Simulation summary

Crystal	Space group	Case	Functional	Remark	Result
tetragonal Ba₅Bi₂OTe	#123	-	r²SCAN	-	lattice parameter a 5.256 angstrom; c 12.90 angstrom
hexagonal CaAl₂Si₂	#194	germanium at the silicon position (Ge_Si), 1 out of 12	LDA	doubtful: it includes the strain energy of another functional's geometry	substitutional energy -0.27 eV
Ni2Cu2Al3	R3m	-	EAM (force field)	doubtful: it relaxed to a cell whose proportions differ from the given one's by over 8%	mean atomic volume 13.7 Å³ per atom
In4PAs3	R-3m	(10-10) surface, 3.4 Å film	r²SCAN	-	electron work function 4.54 eV